Relaxed structures from a DFT study of these cases:
- a regular Si-Si bond with added NH near the interface of SiO2 on Si(001)
- a regular Si-Si bond near the interface of SiO2 on Si(001)

They can include metastable forms and reference structures, such as a clean host or a free molecule. Learned potentials proposed many of the starting structures, and made any amorphous part.

A periodic cell (H7NO86Si166, charge +1, net moment 1 μB), relaxed in r2SCAN:
260
Lattice="12.1738 0 0 0 12.1738 0 -0.3008 0.1299 29.8115" pbc="T T T"
O 5.73 5.769 0.018
Si 9.425 11.335 0.072
O 3.819 1.375 0.169
N 7.71 7.608 0.281
Si 2.476 8.958 0.385
Si 2.263 0.926 0.495
O 10.385 10.092 0.459
Si 4.209 5.381 0.633
Si 7.163 10.782 0.578
Si 5.269 1.933 0.702
Si 11.943 3.919 0.719
Si 11.77 7.719 0.684
Si 9.614 3.251 0.864
O 10.023 0.327 1.003
Si 6.858 6.25 1.116
Si 2.353 10.988 1.657
Si 3.494 7.298 1.769
Si 7.397 8.81 1.802
Si 1.121 2.415 1.938
Si 10.963 9.501 1.911
Si 6.102 0.141 1.958
Si 12.116 5.871 1.984
Si 4.746 3.679 2.126
Si 8.411 4.823 2.08
Si 9.716 1.389 2.224
Si 5.523 7.809 2.976
Si 4.196 11.509 3.14
Si 0.565 10.443 3.159
Si 1.78 6.632 3.277
Si 9.142 9.101 3.336
Si 7.848 0.668 3.423
Si 2.887 3.064 3.372
Si 6.624 4.175 3.447
Si 10.251 5.541 3.383
Si 11.61 1.783 3.468
Si 1.14 8.546 4.536
Si 4.842 9.681 4.508
Si 3.554 1.148 4.592
Si 6.043 6.118 4.625
Si 10.888 3.672 4.703
Si 2.374 4.892 4.732
Si 8.461 10.945 4.668
Si -0.025 12.105 4.734
Si 7.217 2.405 4.825
Si 9.671 7.321 4.761
Si 2.997 9.112 5.914
Si 1.794 0.573 6.047
Si 5.335 1.782 6.042
Si 4.225 5.512 6.025
Si 11.543 7.96 6.019
Si 6.602 10.32 5.976
Si 10.282 11.539 6.047
Si 9.077 3.055 6.088
Si 0.531 4.298 6.061
Si 7.82 6.712 6.06
Si 9.683 1.209 7.402
Si 1.157 2.437 7.375
Si 4.796 3.655 7.374
Si 8.445 4.885 7.421
Si -0.062 6.126 7.401
Si 3.585 7.332 7.368
Si 7.219 8.538 7.404
Si 10.891 9.738 7.42
Si 2.398 10.912 7.363
Si 5.993 12.14 7.377
Si 7.83 0.609 8.729
Si 11.507 1.839 8.748
Si 2.971 3.068 8.739
Si 1.77 6.713 8.748
Si 0.558 10.361 8.747
Si 6.611 4.255 8.76
Si 10.282 5.51 8.757
Si 5.4 7.922 8.764
Si 9.053 9.127 8.773
Si 4.184 11.542 8.755
Si 3.573 1.23 10.088
Si 7.24 2.437 10.111
Si 10.906 3.677 10.111
Si 2.383 4.886 10.115
Si 5.994 6.078 10.134
Si 9.644 7.291 10.143
Si 1.133 8.528 10.101
Si 4.795 9.742 10.127
Si 8.445 10.979 10.104
Si -0.054 12.203 10.108
Si 5.398 1.834 11.448
Si 1.755 0.652 11.483
Si 9.067 3.089 11.467
Si 0.575 4.268 11.477
Si 4.177 5.485 11.526
Si 7.818 6.668 11.514
Si 11.485 7.911 11.468
Si 2.954 9.124 11.451
Si 6.619 10.385 11.471
Si 10.274 11.61 11.451
Si 9.688 1.283 12.82
Si -0.032 6.087 12.825
Si 7.192 8.538 12.799
Si 10.84 9.758 12.775
Si 2.34 10.954 12.772
Si 6.001 12.216 12.837
Si 1.188 2.475 12.898
Si 4.813 3.627 12.856
Si 8.448 4.854 12.923
Si 3.534 7.337 12.863
Si 8.996 9.194 14.127
Si 0.508 10.323 14.097
Si 4.141 11.55 14.141
Si 7.835 0.749 14.167
Si 11.494 1.896 14.22
Si 10.353 5.499 14.202
Si 5.371 7.979 14.175
Si 3.051 3.006 14.293
Si 6.582 4.224 14.29
Si 1.739 6.689 14.264
Si 9.729 7.401 15.447
Si 8.368 11.064 15.441
Si -0.094 12.151 15.429
Si 5.974 6.166 15.499
Si 3.587 1.099 15.637
Si 2.505 4.883 15.615
Si 1.058 8.547 15.567
Si 4.771 9.782 15.564
Si 10.908 3.696 15.658
Si 7.158 2.396 15.763
Si 7.941 6.611 16.658
Si 10.277 11.445 16.725
Si 1.774 0.106 16.831
Si 2.83 9.353 16.842
Si 6.436 10.94 16.783
Si 8.875 3.569 16.938
Si 0.669 4.318 16.926
Si 11.259 8.474 16.897
Si 5.538 1.062 17.003
Si 4.308 5.568 17.032
O 8.28 5.084 17.14
O 10.73 9.966 17.263
O 2.32 10.822 17.348
O 0.359 5.784 17.567
H 4.807 4.345 17.729
H 10.031 0.165 17.888
O 7.847 7.652 17.912
O 1.263 0.779 18.225
O 1.02 3.366 18.207
O 3.065 8.417 18.183
O 6.873 10.181 18.185
O 11.378 7.87 18.411
O 9.177 3.165 18.501
Si 4.147 7.296 18.673
Si 11.711 6.356 18.832
Si 7.022 8.697 18.819
O 10.343 5.526 19
O 5.537 8.081 18.972
Si 1.58 2.116 19.062
Si 4.607 1.39 19.2
O 3.192 2.226 19.233
Si 9.663 4.215 19.65
O 4.335 12.064 19.802
O 0.457 6.298 20.142
O 5.607 2.196 20.192
O 3.738 6.709 20.157
O 7.821 8.85 20.212
O 0.799 2.013 20.479
O 10.801 3.486 20.498
O 8.462 4.718 20.585
H 2.143 11.033 20.58
O 6.115 5.772 20.869
O 7.994 1.524 21.035
Si 3.468 11.433 21.044
O 10.586 0.932 21.12
H 2.399 7.984 21.095
O 8.702 11.199 21.117
Si 11.541 2.251 21.194
Si 4.724 6.385 21.424
Si 6.547 2.065 21.5
Si 8.126 9.743 21.523
Si 9.102 0.5 21.618
Si 7.282 4.96 21.638
Si 0.547 6.91 21.629
O 4.232 10.153 21.676
O 1.704 8.027 21.76
O 11.3 7.582 21.997
O 3.341 0.397 22.196
O 6.722 3.533 22.16
O 5.052 7.747 22.217
O 4.039 5.271 22.372
O 6.745 9.845 22.352
O 9.236 9.077 22.468
O 5.869 1.082 22.609
O 0.792 5.648 22.616
Si 5.243 9.305 22.591
O 11.742 2.708 22.735
O 7.704 5.827 22.95
O 9.011 0.621 23.234
Si 4.351 1.153 23.198
O 3.929 2.707 23.203
Si 10.416 8.246 23.156
O 9.908 4.613 23.345
Si 3.893 4.251 23.617
Si 10.993 3.552 23.896
Si 8.933 5.725 24.003
O 9.738 7.116 24.106
O 11.368 9.149 24.119
Si 1.086 5.323 24.16
O 4.962 9.472 24.192
O 2.464 4.52 24.311
O 11.295 0.231 24.378
Si 9.865 0.963 24.55
O 4.267 0.45 24.666
O 10.136 2.532 24.801
O -0.078 4.361 24.757
O 5.023 4.529 24.758
O 1.708 12.01 24.887
O 1.147 6.707 24.981
O 4.755 7.08 25.129
Si 5.404 8.531 25.433
O 8.461 5.354 25.514
Si 0.225 12.15 25.517
O 7.037 8.523 25.579
Si 11.187 9.4 25.713
Si 3.083 12.279 25.714
O 9.091 0.461 25.851
Si 4.877 5.666 25.899
O 9.578 9.53 25.879
O -0.221 10.744 26.218
Si 1.062 7.391 26.437
O 0.285 1.28 26.512
O 2.216 8.524 26.526
Si 8.097 9.362 26.471
O 11.799 8.148 26.566
O 2.887 1.39 26.693
O 7.454 10.821 26.745
O 3.277 11.006 26.692
O 3.612 5.315 26.831
O 6.191 5.844 26.817
Si 7.669 5.221 26.912
O 4.8 8.986 26.875
Si 8.288 12.155 27.132
Si 3.297 9.489 27.236
O 7.431 3.674 27.278
Si 1.516 1.91 27.389
O 1.639 3.537 27.469
O 1.266 6.202 27.543
O 7.276 1.103 27.69
Si 2.336 4.982 27.757
O 8.325 8.63 27.896
O 8.446 6.003 28.136
O 9.34 11.789 28.314
Si 7.287 2.546 28.413
O 1.257 1.236 28.847
O 3.035 9.405 28.836
Si 8.738 7.426 28.859
H -0.14 4.273 29.118
H 6.087 10.543 29.17
O 5.912 2.613 29.28
O 8.595 2.74 29.341
O 2.882 4.99 29.289
O 10.23 7.481 29.434
H 6.718 8.146 29.45
O 0.678 8.467 29.791

A periodic cell (H7NO86Si166, charge +2), relaxed in r2SCAN:
260
Lattice="12.1738 0 0 0 12.1738 0 -0.3008 0.1299 29.8115" pbc="T T T"
O 5.722 5.845 0.11
Si 9.418 11.347 0.062
O 3.808 1.379 0.166
N 7.754 7.618 0.252
Si 2.482 8.969 0.374
Si 2.25 0.932 0.482
O 10.383 10.12 0.473
Si 7.147 10.778 0.556
Si 5.26 1.939 0.682
Si 11.932 3.932 0.711
Si 4.188 5.394 0.665
Si 11.778 7.727 0.672
Si 9.592 3.281 0.859
O 9.981 0.369 0.977
Si 6.922 6.294 1.109
Si 2.342 10.992 1.647
Si 3.466 7.307 1.785
Si 7.421 8.812 1.787
Si 6.095 0.141 1.939
Si 1.104 2.415 1.925
Si 10.963 9.501 1.907
Si 12.108 5.879 1.979
Si 4.733 3.669 2.126
Si 8.387 4.816 2.143
Si 9.693 1.402 2.225
Si 5.509 7.797 2.978
Si 4.19 11.507 3.119
Si 0.563 10.438 3.159
Si 1.763 6.625 3.292
Si 9.147 9.088 3.345
Si 7.833 0.66 3.417
Si 2.871 3.052 3.365
Si 10.259 5.538 3.398
Si 11.599 1.777 3.457
Si 6.591 4.153 3.472
Si 1.13 8.543 4.54
Si 4.847 9.703 4.515
Si 3.551 1.143 4.593
Si 6.037 6.1 4.645
Si 10.887 3.658 4.707
Si 2.364 4.877 4.734
Si 8.464 10.943 4.665
Si -0.03 12.1 4.729
Si 7.214 2.386 4.837
Si 9.671 7.314 4.774
Si 2.996 9.093 5.907
Si 1.788 0.568 6.042
Si 5.326 1.774 6.047
Si 4.208 5.504 6.031
Si 11.542 7.957 6.03
Si 6.614 10.311 5.98
Si 10.283 11.535 6.048
Si 9.074 3.048 6.091
Si 0.525 4.288 6.067
Si 7.82 6.706 6.069
Si 9.682 1.202 7.404
Si 1.153 2.428 7.38
Si 4.795 3.649 7.381
Si 8.44 4.874 7.428
Si -0.066 6.118 7.407
Si 3.579 7.323 7.377
Si 7.219 8.529 7.413
Si 10.888 9.735 7.426
Si 2.403 10.911 7.358
Si 5.984 12.133 7.381
Si 7.829 0.599 8.728
Si 2.967 3.061 8.742
Si 0.561 10.351 8.745
Si 11.506 1.831 8.752
Si 6.607 4.247 8.767
Si 10.278 5.502 8.761
Si 1.764 6.705 8.755
Si 5.397 7.914 8.77
Si 9.054 9.121 8.78
Si 4.18 11.532 8.76
Si 3.573 1.225 10.093
Si 7.237 2.426 10.113
Si 10.905 3.668 10.115
Si 2.381 4.879 10.12
Si 5.992 6.071 10.14
Si 9.642 7.283 10.148
Si 1.131 8.521 10.106
Si 4.793 9.734 10.133
Si 8.444 10.972 10.108
Si -0.05 12.195 10.11
Si 1.753 0.646 11.486
Si 5.397 1.826 11.453
Si 9.066 3.079 11.469
Si 0.572 4.259 11.481
Si 4.175 5.477 11.531
Si 7.817 6.662 11.518
Si 11.483 7.905 11.472
Si 2.951 9.116 11.457
Si 6.617 10.38 11.475
Si 10.274 11.603 11.453
Si 9.689 1.276 12.823
Si -0.032 6.081 12.826
Si 7.19 8.532 12.801
Si 10.838 9.752 12.776
Si 2.34 10.948 12.775
Si 6 12.209 12.842
Si 1.187 2.469 12.902
Si 4.812 3.62 12.861
Si 8.445 4.845 12.923
Si 3.533 7.328 12.867
Si 8.994 9.19 14.131
Si 0.504 10.319 14.101
Si 4.14 11.544 14.146
Si 7.835 0.744 14.169
Si 11.493 1.891 14.224
Si 10.352 5.491 14.203
Si 5.371 7.973 14.181
Si 3.051 2.998 14.297
Si 6.582 4.217 14.293
Si 1.739 6.681 14.268
Si 9.728 7.394 15.444
Si 8.365 11.06 15.443
Si -0.096 12.147 15.434
Si 5.974 6.159 15.501
Si 3.589 1.092 15.642
Si 2.509 4.876 15.618
Si 1.056 8.54 15.565
Si 4.77 9.777 15.567
Si 10.908 3.692 15.661
Si 7.158 2.389 15.766
Si 7.941 6.606 16.663
Si 10.274 11.441 16.73
Si 1.774 0.101 16.836
Si 2.828 9.346 16.847
Si 6.434 10.937 16.788
Si 8.876 3.563 16.941
Si 0.671 4.316 16.929
Si 11.257 8.468 16.901
Si 5.539 1.059 17.008
Si 4.31 5.561 17.037
O 8.278 5.078 17.136
O 10.727 9.96 17.259
O 2.317 10.815 17.346
O 0.367 5.785 17.563
H 4.809 4.333 17.727
H 10.027 0.16 17.894
O 7.849 7.65 17.912
O 1.266 0.776 18.227
O 1.016 3.362 18.207
O 3.063 8.407 18.182
O 6.875 10.177 18.185
O 11.378 7.864 18.411
O 9.178 3.158 18.5
Si 4.147 7.291 18.677
Si 11.715 6.35 18.832
Si 7.023 8.693 18.822
O 10.35 5.515 18.987
O 5.537 8.078 18.966
Si 1.581 2.115 19.064
Si 4.607 1.393 19.206
O 3.194 2.231 19.228
Si 9.667 4.21 19.648
O 4.331 12.068 19.802
O 0.46 6.293 20.142
O 5.608 2.2 20.195
O 3.739 6.706 20.16
O 7.822 8.847 20.213
O 0.803 2.012 20.481
O 10.804 3.483 20.498
O 8.465 4.722 20.576
H 2.138 11.043 20.587
O 6.116 5.772 20.864
O 7.998 1.528 21.03
Si 3.466 11.436 21.047
O 10.59 0.932 21.123
H 2.397 7.997 21.094
O 8.702 11.201 21.11
Si 11.545 2.25 21.195
Si 4.728 6.385 21.426
Si 6.553 2.07 21.502
Si 8.128 9.747 21.521
Si 9.103 0.502 21.614
Si 7.286 4.964 21.63
Si 0.549 6.911 21.628
O 4.23 10.151 21.668
O 1.7 8.034 21.756
O 11.298 7.578 21.99
O 3.35 0.397 22.202
O 6.729 3.537 22.159
O 5.057 7.749 22.215
O 6.747 9.849 22.349
O 4.047 5.274 22.38
O 9.241 9.086 22.467
O 5.877 1.087 22.612
O 0.801 5.654 22.619
Si 5.244 9.308 22.583
O 11.748 2.711 22.736
O 7.712 5.837 22.939
Si 10.422 8.252 23.149
O 9.008 0.622 23.232
Si 4.36 1.156 23.202
O 3.935 2.709 23.21
O 9.919 4.624 23.338
Si 3.9 4.253 23.623
Si 10.999 3.559 23.892
Si 8.94 5.735 23.989
O 9.741 7.127 24.106
O 11.382 9.152 24.109
Si 1.093 5.326 24.162
O 4.959 9.477 24.185
O 2.472 4.526 24.32
O 11.292 0.239 24.378
Si 9.862 0.974 24.543
O 4.276 0.455 24.672
O 10.133 2.543 24.794
O -0.073 4.364 24.758
O 5.029 4.529 24.768
O 1.713 12.024 24.885
O 1.152 6.708 24.988
O 4.765 7.084 25.131
Si 5.407 8.539 25.423
O 8.461 5.361 25.5
Si 0.228 12.163 25.511
O 7.041 8.53 25.563
Si 3.087 0.115 25.714
Si 11.197 9.412 25.7
O 9.083 0.482 25.849
Si 4.883 5.672 25.901
O 9.587 9.555 25.857
O -0.211 10.754 26.212
Si 1.063 7.4 26.438
Si 8.106 9.372 26.442
O 0.285 1.296 26.504
O 2.218 8.531 26.532
O 11.799 8.16 26.564
O 2.89 1.401 26.695
O 7.454 10.824 26.738
O 3.275 11.017 26.698
O 3.618 5.329 26.839
O 6.194 5.845 26.831
Si 7.674 5.22 26.894
O 4.807 8.997 26.868
Si 8.284 12.16 27.122
Si 3.304 9.498 27.229
O 7.436 3.671 27.26
Si 1.516 1.922 27.381
O 1.645 3.548 27.486
O 1.269 6.215 27.554
O 7.272 1.097 27.707
Si 2.34 4.997 27.758
O 8.348 8.627 27.863
O 8.463 5.993 28.125
O 9.335 11.786 28.306
Si 7.276 2.553 28.4
O 1.247 1.242 28.839
Si 8.777 7.425 28.812
O 3.053 9.406 28.836
H -0.158 4.28 29.108
H 6.076 10.518 29.153
O 5.897 2.631 29.264
O 8.569 2.768 29.348
O 2.897 5.012 29.294
O 10.259 7.486 29.405
H 6.759 8.147 29.417
O 0.687 8.474 29.788

A periodic cell (H7NO86Si166), relaxed in r2SCAN:
260
Lattice="12.1738 0 0 0 12.1738 0 -0.3008 0.1299 29.8115" pbc="T T T"
Si 9.327 11.282 0.132
O 3.826 1.423 0.19
O 5.843 6.048 0.211
Si 2.569 8.997 0.43
O 10.368 10.079 0.413
Si 2.274 0.957 0.521
Si 11.832 7.723 0.496
Si 7.089 10.569 0.622
Si 5.307 1.96 0.671
Si 4.361 5.532 0.726
Si 11.852 3.893 0.771
Si 7.31 6.478 0.865
Si 9.514 3.242 1.027
O 9.877 0.242 1.135
Si 2.339 11.017 1.685
Si 10.904 9.413 1.837
Si 6.105 0.097 1.914
Si 12.035 5.908 1.924
Si 3.483 7.354 1.892
Si 7.178 8.573 1.914
Si 1.087 2.419 1.96
Si 4.774 3.705 2.117
Si 8.294 4.864 2.239
Si 9.651 1.349 2.323
Si 0.494 10.412 3.129
Si 4.172 11.575 3.159
Si 2.876 3.109 3.347
Si 1.69 6.65 3.265
Si 5.319 7.992 3.271
Si 9.041 9.062 3.292
Si 10.217 5.55 3.401
Si 7.764 0.659 3.479
Si 11.585 1.766 3.496
Si 6.537 4.197 3.557
Si 1.083 8.557 4.546
Si 3.519 1.201 4.599
Si 4.735 9.798 4.638
Si 10.868 3.676 4.71
Si 2.321 4.916 4.721
Si 5.955 6.165 4.695
Si 8.427 10.915 4.668
Si 12.114 12.074 4.736
Si 9.628 7.339 4.768
Si 7.154 2.406 4.883
Si 1.756 0.579 6.044
Si 11.492 7.971 6.032
Si 2.902 9.148 5.973
Si 6.579 10.342 6.025
Si 5.281 1.788 6.092
Si 9.047 3.058 6.095
Si 0.501 4.295 6.071
Si 4.15 5.523 6.062
Si 7.783 6.723 6.079
Si 10.238 11.534 6.051
Si 9.654 1.21 7.406
Si 1.121 2.437 7.383
Si 4.741 3.667 7.405
Si 8.41 4.889 7.429
Si 12.076 6.132 7.403
Si 3.529 7.35 7.395
Si 7.181 8.54 7.43
Si 10.852 9.745 7.438
Si 2.338 10.942 7.404
Si 5.961 12.151 7.418
Si 7.806 0.621 8.747
Si 11.474 1.839 8.758
Si 2.929 3.062 8.762
Si 6.575 4.261 8.769
Si 10.25 5.511 8.763
Si 1.723 6.719 8.767
Si 5.359 7.922 8.781
Si 9.018 9.131 8.79
Si 0.507 10.377 8.775
Si 4.148 11.538 8.779
Si 3.544 1.227 10.106
Si 7.213 2.445 10.121
Si 10.878 3.68 10.116
Si 2.346 4.888 10.126
Si 5.963 6.079 10.145
Si 1.099 8.537 10.114
Si 4.762 9.739 10.145
Si 8.416 10.983 10.118
Si -0.092 12.212 10.132
Si 9.615 7.292 10.151
Si 1.73 0.645 11.495
Si 5.375 1.829 11.455
Si 9.042 3.092 11.474
Si 0.545 4.264 11.486
Si 4.147 5.481 11.531
Si 7.792 6.666 11.52
Si 11.456 7.915 11.475
Si 2.925 9.119 11.467
Si 6.592 10.378 11.478
Si 10.241 11.61 11.47
Si 9.665 1.286 12.827
Si -0.051 6.092 12.822
Si 7.17 8.533 12.806
Si 10.813 9.754 12.787
Si 2.314 10.948 12.786
Si 5.979 12.207 12.837
Si 1.173 2.47 12.901
Si 4.792 3.624 12.855
Si 8.426 4.853 12.928
Si 3.514 7.331 12.873
Si 8.973 9.181 14.138
Si 0.482 10.314 14.108
Si 4.126 11.538 14.144
Si 7.815 0.733 14.162
Si 11.483 1.888 14.217
Si 10.338 5.505 14.193
Si 5.357 7.962 14.185
Si 3.041 2.998 14.293
Si 6.56 4.214 14.289
Si 1.72 6.684 14.265
Si 8.358 11.057 15.444
Si -0.114 12.145 15.437
Si 5.963 6.148 15.512
Si 9.704 7.387 15.457
Si 3.585 1.091 15.637
Si 10.92 3.704 15.63
Si 2.504 4.88 15.606
Si 1.035 8.534 15.575
Si 4.758 9.77 15.566
Si 7.14 2.377 15.746
Si 7.931 6.566 16.676
Si 10.264 11.429 16.739
Si 1.771 0.098 16.815
Si 2.813 9.344 16.836
Si 6.43 10.918 16.782
Si 8.891 3.53 16.869
Si 0.682 4.319 16.92
Si 11.237 8.452 16.904
Si 5.536 1.04 17.006
Si 4.291 5.564 17.043
O 8.285 5.035 17.144
O 10.714 9.946 17.274
O 2.308 10.814 17.338
O 0.41 5.787 17.576
H 4.778 4.339 17.746
H 10.014 0.138 17.909
O 7.825 7.593 17.941
O 1.277 0.773 18.211
O 1.047 3.36 18.194
O 3.044 8.416 18.183
O 6.886 10.148 18.173
O 9.272 3.054 18.391
O 11.341 7.832 18.413
Si 4.124 7.3 18.679
Si 11.721 6.327 18.83
Si 7.015 8.669 18.826
Si 1.605 2.106 19.044
O 10.391 5.434 18.954
O 5.515 8.086 18.979
Si 4.626 1.358 19.211
O 3.217 2.208 19.237
Si 9.681 4.116 19.555
O 4.34 12.039 19.822
O 5.651 2.145 20.194
O 0.434 6.292 20.16
O 3.696 6.734 20.167
O 7.825 8.831 20.21
O 8.368 4.608 20.326
O 0.814 1.992 20.45
O 10.755 3.402 20.491
H 2.137 11.074 20.64
O 6.051 5.736 20.744
O 8.045 1.506 21.081
H 2.402 8.019 21.076
O 8.731 11.171 21.128
Si 3.481 11.43 21.083
O 10.63 0.877 21.168
Si 11.567 2.209 21.185
Si 7.276 4.948 21.439
Si 4.716 6.378 21.401
Si 6.592 2.062 21.509
Si 8.133 9.72 21.526
Si 0.558 6.943 21.631
Si 9.138 0.46 21.66
O 1.667 8.113 21.691
O 4.214 10.12 21.69
O 11.309 7.581 22.038
O 6.753 3.561 22.099
O 3.407 0.395 22.236
O 5.096 7.726 22.198
O 6.74 9.857 22.324
O 4.056 5.272 22.373
O 9.217 9.039 22.487
O 5.921 1.113 22.648
O 0.9 5.703 22.614
O 7.849 5.908 22.608
Si 5.255 9.287 22.591
O 11.848 2.698 22.701
O 10.04 4.622 23.1
Si 4.403 1.172 23.238
O 3.965 2.722 23.226
Si 10.4 8.225 23.193
O 9.052 0.553 23.279
Si 3.934 4.269 23.639
Si 8.974 5.658 23.743
Si 11.053 3.576 23.804
O 9.723 7.046 24.093
Si 1.143 5.359 24.165
O 11.323 9.158 24.15
O 5 9.462 24.19
O 2.508 4.534 24.344
O 11.372 0.317 24.398
Si 9.914 0.995 24.566
O 4.33 0.479 24.708
O 10.137 2.59 24.696
O -0.06 4.405 24.702
O 5.092 4.558 24.739
O 1.776 12.055 24.933
O 8.294 4.988 25.04
O 1.226 6.739 24.986
O 4.852 7.104 25.172
Si 5.481 8.567 25.457
Si 0.287 12.22 25.547
O 7.109 8.595 25.595
Si 3.148 0.148 25.767
Si 11.235 9.436 25.752
O 9.197 0.51 25.91
Si 5.031 5.679 25.909
O 9.641 9.526 26.015
O -0.182 10.803 26.214
Si 1.178 7.435 26.442
O 0.365 1.367 26.524
O 2.325 8.574 26.531
Si 7.906 5.199 26.59
O -0.25 8.2 26.555
Si 8.136 9.386 26.577
O 2.96 1.445 26.729
O 6.421 5.835 26.715
O 7.517 10.869 26.791
O 3.34 11.06 26.754
O 3.798 5.31 26.878
O 4.885 9.053 26.885
O 9.099 6.175 27.142
Si 8.319 12.227 27.165
O 7.702 3.784 27.348
Si 3.388 9.533 27.279
Si 1.595 1.977 27.432
O 1.425 6.248 27.539
O 7.301 1.218 27.616
O 1.779 3.599 27.57
Si 2.505 5.048 27.814
O 8.314 8.599 27.987
Si 7.331 2.628 28.413
Si 9.128 7.25 28.381
O 9.286 11.889 28.415
O 1.287 1.266 28.861
O 3.136 9.428 28.877
O 10.614 7.57 28.964
H -0.272 4.194 29.147
O 5.901 2.679 29.212
H 6.014 10.505 29.179
O 3.056 5.156 29.336
O 8.538 2.719 29.477
N 8.238 6.416 29.528
H 8.59 5.465 29.561
O 0.801 8.496 29.797
